Relaxed structures from a DFT study of interstitial H in amorphous In-Si oxide (In:Si = 5:1)

They can include metastable forms and reference structures, such as a clean host or a free molecule. Learned potentials proposed many of the starting structures, and made any amorphous part.

A periodic cell (HIn50O95Si10, charge -1), relaxed in HSE06:
156
Lattice="12.6234 0 0 0 12.6234 0 0 0 12.6234" pbc="T T T"
O 10.234 6.179 0.242
O 11.977 8.113 0.192
Si 11.284 4.973 0.277
O 8.225 7.886 0.312
H 4.782 3.5 0.642
In 3.574 6.784 0.903
O 3.729 10.449 0.881
Si 5.269 10.862 0.913
O 2.603 4.946 0.99
O 5.682 5.811 1.019
O 7.295 3.489 1.068
O 3.46 1.421 1.173
O 10.727 10.227 1.249
In 8.527 9.775 1.334
O 6.331 9.722 1.417
O 10.994 1.141 1.574
O 0.889 10.319 1.618
In 12.126 11.952 1.624
O 7.726 0.575 1.68
O 11.655 4.465 1.737
Si 6.556 4.736 1.82
In 9.056 6.729 1.869
In 3.587 3.256 2.122
O 5.328 12.046 2.052
In 12.364 8.632 2.191
In 0.803 5.077 2.55
In 3.4 12.566 2.611
O 7.703 5.439 2.671
O 4.138 7.615 2.694
In 7.443 2.265 2.782
O 1.266 7.105 2.771
O 1.354 0.238 2.898
O 10.91 7.151 2.935
O 5.584 3.942 2.968
O 1.825 3.429 3.114
O 8.148 8.178 3.138
In 6.031 8.324 3.109
O 8.711 10.893 3.095
In 6.982 11.906 3.313
In 10.679 1.533 3.484
O 11.636 12.124 3.644
O 9.185 3.068 3.779
O 3.175 10.884 3.834
O 3.653 1.535 4.038
O 12.188 9.569 4.098
O 5.845 10.223 4.06
In 2.798 7.402 4.24
In 0.954 11.268 4.287
O 6.749 1.078 4.438
O 12.179 5.235 4.421
Si 11.043 6.37 4.356
In 1.523 1.858 4.459
O 9.533 5.673 4.499
In 10.254 10.831 4.486
O 6.266 6.94 4.76
Si 4.407 10.448 4.801
O 12.004 2.282 4.886
In 5.699 4.991 4.894
O 3.535 5.496 4.931
O 9.655 0.451 4.967
Si 9.007 4.166 4.995
In 8.212 7.534 5.204
O 7.48 4.127 5.446
O 4.099 8.945 5.355
O 11.116 7.383 5.61
O 9.065 9.486 5.66
O 0.95 0.272 5.78
In 4.813 1.375 5.758
O 4.649 11.694 5.826
O 1.74 3.568 5.86
O 4.533 3.528 6.014
O 1.79 7.526 5.987
In 0.111 8.755 5.988
O 1.588 10.227 6.027
Si 3.113 4.383 6.08
In 12.208 3.983 6.193
In 8.151 0.717 6.303
In 11.508 0.696 6.349
O 11.299 11.186 6.33
O 9.876 3.912 6.366
O 7.376 11.393 6.557
Si 8.058 9.962 6.844
O 6.872 8.872 6.856
O 8.72 6.794 7.088
O 3.288 1 7.209
In 3.306 8.604 7.228
In 2.121 11.849 7.238
O 6.368 1.121 7.257
O 12.299 5.6 7.494
O 12.209 2.382 7.626
O 3.023 4.998 7.595
O 9.804 0.618 7.652
In 10.713 6.956 7.791
In 5.524 11.527 7.776
O 6.641 5.351 7.968
O 11.824 8.741 7.953
In 8.592 4.621 8.104
O 3.604 10.549 8.082
In 10.879 10.652 8.246
In 6.822 7.409 8.283
O 8.861 10.031 8.258
O 4.684 7.335 8.518
O 0.613 11.102 8.598
In 1.268 5.775 8.735
O 2.068 7.775 8.658
In 4.767 5.064 8.784
In 3.373 1.695 9.144
Si 0.134 2.388 9.15
O 4.998 3.019 9.234
O 1.301 1.222 9.316
In 6.602 1.584 9.331
O 8.406 2.89 9.311
O 9.852 5.838 9.307
O 4.838 0.205 9.443
O 6.026 10.29 9.412
In 0.816 9.155 9.474
O 0.735 3.81 9.614
In 9.686 0.886 9.695
O 7.816 12.557 9.987
O 11.607 1.765 10.126
O 10.854 11.643 10.078
O 7.376 7.863 10.222
In 7.921 10.043 10.25
O 2.598 5.659 10.341
O 0.113 7.316 10.357
In 3.546 7.556 10.351
In 0.381 12.154 10.384
O 9.88 8.869 10.485
In 4.326 11.077 10.496
O 2.899 9.528 10.615
O 5.229 5.315 10.795
In 9.304 6.948 11.039
O 3.117 2.59 11.101
O 0.244 10.156 11.229
O 2.467 12.043 11.312
O 6.664 2.096 11.42
In 5.038 3.385 11.505
O 7.983 5.356 11.507
In 8.457 3.389 11.555
In 1.754 4.242 11.589
O 9.365 1.469 11.75
In 6.449 6.749 11.846
In 10.85 10.035 11.813
Si 0.364 7.231 11.944
O 10.611 3.83 11.99
O 4.663 7.778 12.069
O 8.589 10.853 12.107
O 5.744 11.505 12.114
In 7.627 0.202 12.2
O 0.091 5.609 12.269
O 0.052 0.15 12.36
In 2.061 1.171 12.366
In 11.424 1.934 12.355
O 1.875 7.674 12.406
In 1.997 10.039 12.485
O 0.743 2.76 12.554

A periodic cell (HIn50O95Si10, charge -1), relaxed in r2SCAN:
156
Lattice="12.6234 0 0 0 12.6234 0 0 0 12.6234" pbc="T T T"
O 10.31 6.194 0.119
O 12.037 8.138 0.055
Si 11.356 4.981 0.191
O 8.296 7.804 0.236
O 3.149 4.685 0.402
O 3.75 10.566 0.812
Si 5.329 10.853 0.903
O 3.489 1.601 1.127
O 10.75 10.166 1.229
O 8.528 4.14 1.272
In 3.311 6.691 1.269
O 5.641 3.548 1.391
In 8.554 9.612 1.353
O 6.356 9.677 1.386
O 11.014 1.15 1.571
O 11.662 4.409 1.648
In 12.111 11.96 1.584
O 6.404 6.183 1.683
In 8.793 6.241 1.665
O 0.882 10.262 1.703
O 7.782 0.822 1.77
O 5.411 12.065 2.023
In 12.149 8.609 2.103
In 3.061 3.372 2.175
Si 5.702 4.872 2.364
In 3.48 0.028 2.529
In 7.564 2.727 2.492
O 1.541 6.76 2.573
O 1.39 0.264 2.798
In 0.732 4.785 2.751
O 4.174 5.174 2.819
O 10.9 7.003 2.78
O 4.054 7.96 2.785
O 8.244 7.94 2.973
In 6.078 8.224 3.043
O 8.663 10.867 3.04
In 7.022 12.037 3.347
In 10.618 1.451 3.498
O 6.554 4.28 3.626
O 11.654 12.083 3.63
O 3.23 10.931 3.759
O 3.552 1.635 3.992
O 9.17 2.925 4.045
O 11.981 9.523 4.018
In 1.01 11.136 4.049
O 5.854 10.184 4.083
Si 10.92 6.291 4.219
O 9.389 5.524 4.301
In 2.875 7.337 4.331
O 12.069 5.176 4.406
In 1.495 1.724 4.508
In 10.175 10.813 4.48
O 6.688 1.08 4.566
O 12.055 2.236 4.828
O 6.413 6.955 4.812
Si 4.402 10.418 4.789
O 9.652 0.309 4.996
In 8.39 7.525 5.111
Si 9.139 4.094 5.169
O 1.072 7.397 5.364
O 1.82 3.707 5.549
O 10.776 7.333 5.467
O 3.957 8.967 5.472
In 5.964 5.105 5.595
O 3.648 5.843 5.594
O 0.874 0.162 5.746
In 4.844 1.401 5.697
O 8.817 9.514 5.65
O 1.54 10.191 5.843
H 0.847 6.633 5.924
O 4.539 11.666 5.854
O 4.557 3.535 5.959
O 7.773 4.028 6.049
In 12.485 9.012 6.01
In 12.31 3.917 6.183
Si 3.168 4.392 6.183
In 8.084 0.811 6.282
In 11.487 0.546 6.385
O 10.201 4.123 6.399
O 11.184 10.969 6.433
O 7.282 11.472 6.556
Si 7.815 9.987 6.848
O 6.54 8.992 7.007
O 3.249 1.059 7.109
O 8.599 6.829 7.118
In 2.166 11.799 7.098
O 12.51 5.709 7.268
O 6.328 1.175 7.368
In 3.848 8.738 7.536
O 9.769 0.776 7.612
O 12.363 2.317 7.585
In 10.702 6.782 7.633
O 2.924 4.606 7.784
O 6.389 5.442 7.827
In 5.517 11.748 7.823
O 11.763 8.602 7.944
In 8.433 4.61 8.13
O 2.048 7.868 8.123
O 3.608 10.704 8.202
O 8.639 10.005 8.265
In 6.879 7.463 8.366
In 10.692 10.367 8.408
O 0.663 11.099 8.515
In 1.33 5.895 8.696
O 4.739 7.371 8.871
In 3.427 1.849 9.031
In 4.657 5.111 9.043
Si 0.183 2.398 9.146
O 5.065 3.109 9.173
O 9.859 5.791 9.228
O 1.39 1.292 9.416
O 8.393 2.919 9.367
In 1.024 9.173 9.354
O 5.937 10.375 9.424
O 4.814 0.333 9.532
In 6.576 1.71 9.508
O 0.684 3.877 9.586
In 9.661 0.965 9.679
O 10.821 11.66 10.042
O 11.646 1.719 10.075
O 7.794 12.614 10.075
O 2.725 5.7 10.221
O 0.348 7.306 10.258
O 7.358 7.972 10.307
O 9.97 8.938 10.326
In 7.797 10.168 10.316
In 0.357 12.157 10.296
In 4.297 11.157 10.521
O 2.95 9.435 10.601
In 3.659 7.489 10.773
In 9.342 7.012 10.95
O 3.238 2.594 11.079
O 5.259 5.324 11.053
O 0.285 10.145 11.143
O 7.976 5.434 11.292
O 2.458 11.973 11.328
In 1.798 4.207 11.452
O 6.688 2.254 11.65
O 9.407 1.517 11.768
In 8.563 3.528 11.75
O 10.777 3.861 11.806
In 10.857 10.084 11.757
Si 0.449 7.223 11.875
In 4.96 3.468 11.983
In 6.517 6.763 12.049
O 5.846 11.505 12.112
O 0.2 5.615 12.227
O 8.647 10.845 12.153
O 0.047 0.116 12.313
In 7.688 0.278 12.296
In 2.122 1.165 12.271
In 11.467 1.954 12.344
O 1.949 7.658 12.392
O 0.805 2.74 12.533
O 4.69 7.632 12.524
In 1.98 10.044 12.495

A periodic cell (HIn50O95Si10, charge -1), relaxed in HSE06:
156
Lattice="12.6234 0 0 0 12.6234 0 0 0 12.6234" pbc="T T T"
O 10.311 6.22 0.125
O 12.048 8.155 0.073
Si 11.355 5.006 0.201
O 8.27 7.822 0.219
O 3.153 4.687 0.368
O 3.772 10.467 0.751
Si 5.311 10.85 0.914
O 3.439 1.601 1.189
O 8.563 4.148 1.246
O 10.721 10.204 1.2
O 5.695 3.539 1.317
In 3.333 6.68 1.258
In 8.531 9.631 1.331
O 6.361 9.699 1.402
O 11.024 1.182 1.585
In 8.75 6.249 1.619
In 12.108 11.992 1.585
O 7.721 0.822 1.738
O 11.671 4.441 1.653
O 6.421 6.158 1.651
O 0.851 10.294 1.692
In 2.995 3.408 2.125
In 12.073 8.691 2.094
O 5.347 12.04 2.054
Si 5.72 4.838 2.31
In 7.605 2.739 2.423
In 3.471 0.068 2.619
O 1.621 6.707 2.599
In 0.724 4.803 2.765
O 4.195 5.127 2.757
O 10.952 7.036 2.795
O 4.094 7.922 2.782
O 1.385 0.275 2.86
O 8.246 7.928 2.956
O 8.646 10.87 3.04
In 6.091 8.233 3.058
In 6.998 12.035 3.323
In 10.649 1.47 3.516
O 6.557 4.244 3.578
O 11.636 12.093 3.617
O 3.217 10.926 3.78
O 9.181 2.937 4.005
O 11.964 9.557 4.027
O 3.546 1.6 4.087
O 5.838 10.17 4.092
In 0.987 11.163 4.078
Si 10.942 6.309 4.219
O 9.421 5.533 4.288
In 2.888 7.322 4.31
O 12.092 5.199 4.424
In 10.159 10.842 4.483
O 6.683 1 4.619
In 1.504 1.729 4.568
O 12.07 2.249 4.844
O 6.441 6.935 4.797
Si 4.391 10.407 4.803
O 9.669 0.336 5.009
Si 9.152 4.099 5.135
In 8.403 7.519 5.096
O 1.109 7.427 5.387
In 5.967 5.082 5.543
O 3.673 5.808 5.521
O 10.79 7.342 5.471
O 3.94 8.954 5.48
O 1.823 3.702 5.577
O 8.811 9.511 5.643
In 4.851 1.375 5.748
O 0.86 0.173 5.79
H 0.843 6.637 5.88
O 1.511 10.211 5.852
O 4.543 11.637 5.879
O 4.567 3.524 5.979
O 7.784 4.055 6.007
In 12.479 9.011 6.002
In 12.306 3.93 6.201
Si 3.183 4.393 6.172
In 8.082 0.755 6.297
In 11.48 0.566 6.399
O 10.198 4.098 6.374
O 11.176 10.993 6.425
O 7.287 11.444 6.616
Si 7.829 9.959 6.865
O 6.557 8.973 7.026
O 8.607 6.824 7.093
In 2.167 11.783 7.115
O 3.255 1.021 7.154
O 12.489 5.712 7.294
O 6.333 1.145 7.384
In 3.821 8.726 7.536
O 9.768 0.76 7.622
O 12.355 2.33 7.598
In 10.694 6.807 7.639
O 2.937 4.68 7.757
O 6.394 5.421 7.809
O 11.743 8.627 7.932
In 5.518 11.715 7.857
In 8.445 4.609 8.086
O 2.035 7.879 8.152
O 3.616 10.679 8.206
In 6.869 7.423 8.341
O 8.671 9.972 8.268
In 10.705 10.406 8.383
O 0.679 11.1 8.544
In 1.329 5.91 8.694
O 4.728 7.362 8.852
In 4.66 5.095 9.016
In 3.425 1.792 9.074
Si 0.179 2.402 9.156
O 5.029 3.085 9.162
O 9.831 5.809 9.208
O 8.389 2.939 9.334
O 1.375 1.291 9.434
In 1.026 9.185 9.378
In 6.578 1.724 9.487
O 5.955 10.38 9.477
O 4.821 0.304 9.552
O 0.701 3.875 9.583
In 9.659 0.981 9.68
O 10.834 11.657 10.033
O 7.8 0.034 10.065
O 11.633 1.74 10.08
O 2.715 5.704 10.216
O 0.351 7.33 10.276
O 7.355 7.927 10.272
In 7.822 10.093 10.31
In 0.364 12.16 10.316
O 9.941 8.928 10.363
O 2.942 9.44 10.606
In 4.309 11.149 10.569
In 3.639 7.494 10.748
In 9.336 6.999 10.947
O 5.285 5.296 11.002
O 3.245 2.576 11.102
O 0.279 10.158 11.158
O 7.994 5.435 11.334
In 1.798 4.207 11.441
O 2.46 11.982 11.357
O 6.699 2.267 11.611
In 8.57 3.527 11.732
In 10.852 10.097 11.74
O 9.41 1.532 11.767
O 10.78 3.88 11.824
In 4.974 3.47 11.944
Si 0.452 7.237 11.892
In 6.508 6.746 12.014
O 8.622 10.845 12.126
O 0.197 5.63 12.227
O 5.83 11.547 12.15
O 0.039 0.137 12.319
In 7.671 0.282 12.257
In 2.126 1.169 12.294
In 11.468 1.975 12.35
O 1.949 7.668 12.408
O 0.811 2.743 12.519
O 4.686 7.579 12.482
In 1.966 10.038 12.505

A periodic cell (In50O95Si10), relaxed in r2SCAN:
155
Lattice="12.6234 0 0 0 12.6234 0 0 0 12.6234" pbc="T T T"
Si 11.286 4.934 0.033
O 10.24 6.137 0.048
O 4.609 7.583 0.011
O 8.277 7.81 0.206
O 3.738 10.624 0.874
Si 5.34 10.881 0.907
O 3.421 1.463 1.088
O 5.41 3.7 1.154
O 8.478 4.115 1.198
O 2.249 4.716 1.151
O 10.775 10.157 1.194
In 8.599 9.617 1.338
In 3.202 6.827 1.406
O 6.361 9.686 1.367
O 11.018 1.131 1.54
O 11.639 4.297 1.464
In 12.097 11.926 1.547
In 8.78 6.229 1.621
O 0.923 10.333 1.615
O 7.784 0.802 1.702
O 6.458 6.218 1.662
O 5.421 12.076 2.043
In 3.484 3.228 2.146
In 12.264 8.646 2.078
Si 5.718 4.905 2.259
In 0.506 5.333 2.36
O 1.326 7.197 2.375
In 7.709 2.675 2.498
In 3.407 12.499 2.458
O 11.03 6.924 2.692
O 4.21 5.206 2.808
O 8.322 7.948 2.925
O 4.085 7.965 2.925
O 1.427 0.271 2.979
In 6.134 8.258 3.039
O 8.712 10.856 3.042
In 7.079 12.04 3.306
In 10.779 1.461 3.489
O 6.527 4.172 3.471
O 11.674 12.056 3.588
O 3.604 1.795 3.838
O 3.256 10.915 3.848
O 9.28 2.936 3.97
O 12.042 9.492 4.047
Si 10.962 6.237 4.149
O 5.916 10.206 4.085
O 12.091 5.077 4.22
O 9.411 5.517 4.211
In 0.961 11.131 4.167
O 6.749 1.119 4.496
In 10.23 10.828 4.516
In 3.026 7.498 4.596
In 1.646 1.667 4.706
O 6.512 6.94 4.735
O 12.185 2.235 4.839
Si 4.491 10.476 4.827
O 9.691 0.375 4.936
Si 9.205 4.093 5.101
In 8.478 7.529 5.062
O 1.246 7.032 5.29
O 1.94 3.764 5.416
O 10.844 7.254 5.407
In 6.022 5.106 5.521
In 4.91 1.422 5.609
O 4.107 9.074 5.628
O 8.885 9.501 5.637
O 3.887 5.845 5.655
O 0.87 0.106 5.807
O 4.656 11.772 5.83
In 0.117 8.593 5.883
O 1.554 10.105 5.899
O 4.639 3.512 5.951
O 7.819 4.014 5.953
In 12.411 4.007 6.09
Si 3.265 4.409 6.146
In 8.129 0.85 6.215
O 10.265 4.127 6.318
In 11.482 0.662 6.409
O 11.139 11.177 6.433
O 7.372 11.487 6.543
Si 7.887 9.99 6.834
O 3.215 1.157 6.962
O 6.611 8.998 7.008
O 8.642 6.805 7.059
In 2.158 11.776 7.12
O 6.36 1.213 7.31
O 12.418 5.632 7.378
O 12.47 2.373 7.536
O 9.747 0.988 7.574
In 10.71 6.798 7.662
In 3.941 8.814 7.687
O 2.959 4.554 7.758
O 6.424 5.424 7.785
O 11.823 8.598 7.816
In 5.606 11.785 7.792
In 8.476 4.585 8.053
O 2.123 7.867 8.12
O 8.723 9.996 8.238
O 3.658 10.806 8.205
In 6.944 7.434 8.326
In 10.795 10.376 8.294
O 0.667 11.099 8.511
In 1.336 5.887 8.653
In 3.455 1.933 8.924
O 4.791 7.367 8.919
In 4.669 5.174 8.979
Si 0.247 2.41 9.11
O 9.793 5.799 9.221
O 5.118 3.164 9.316
In 1.028 9.162 9.297
O 1.485 1.322 9.393
In 6.652 1.68 9.419
O 8.401 2.947 9.352
O 5.977 10.411 9.383
O 4.828 0.411 9.467
In 9.704 0.915 9.637
O 0.703 3.878 9.605
O 11.723 1.632 9.995
O 10.822 11.616 9.987
O 7.824 12.578 10.009
O 2.67 5.678 10.247
O 0.298 7.322 10.171
O 7.328 7.976 10.284
O 9.957 8.895 10.301
In 7.87 10.146 10.252
In 0.334 12.164 10.264
In 4.337 11.205 10.47
O 3.034 9.433 10.575
In 3.635 7.45 10.823
In 9.268 6.999 10.923
O 3.239 2.738 11.141
O 5.132 5.434 11.056
O 0.316 10.128 11.089
O 7.868 5.413 11.284
O 2.491 11.976 11.265
In 1.732 4.24 11.513
O 6.778 2.186 11.583
In 5.144 3.439 11.644
O 10.751 3.816 11.638
O 9.44 1.474 11.705
In 8.578 3.514 11.652
In 10.893 10.014 11.719
Si 0.394 7.256 11.786
O 0.113 5.641 12.128
In 6.479 6.813 12.059
O 8.655 10.826 12.123
O 5.827 11.522 12.102
In 7.734 0.227 12.246
In 2.121 1.177 12.16
O 0.061 0.086 12.282
In 11.456 1.911 12.301
O 1.909 7.642 12.3
O 0.762 2.688 12.432
In 2.012 10.088 12.425
O 11.981 8.136 12.621
